DFT results

| Crystal | Space group | Method | Cell volume per atom [A^3/atom] |
|---|---|---|---|
| K2LiPS4 | Fddd | r2SCAN+rVV10 | 25 |
| Zr4FeRh3 | P4/mmm | r2SCAN | 17 |
| LaNiHf2N4 | Cmcm | r2SCAN | 13 |
| Mg3Co2In7 | C2/c | r2SCAN | 21 |
| Hg3VS2F6 | C2/m | r2SCAN+U+rVV10 | 17 |
| Zr4Co3Zn | Pmm2 | r2SCAN | 17 |
| Li2BaPH | Cmcm | r2SCAN | 18 |
| La4Ag3Zn | Pmm2 | r2SCAN | 28 |